DFT results

hydroxylated α-quartz SiO2(0001) (9.7 geminal OH/nm²), surface O atom (bonded to Si, and to Hf of the adsorbate; accepting an H bond from O; 0.4 Å above the adsorbate-free surface's top heavy atom) beside reacted HfCp(NMe2)3 (turned into C11H25HfN3 (with H2 from the slab, on O)), at a coverage of 0.70/nm² by r2SCAN+rVV10 (remark: other products may be lower) → O-Si bond distance 1.66 angstrom, d(O–Hf_ads) 2.02 angstrom, length of the hydrogen bond accepted from oxygen, measured between H and the acceptor 1.94 angstrom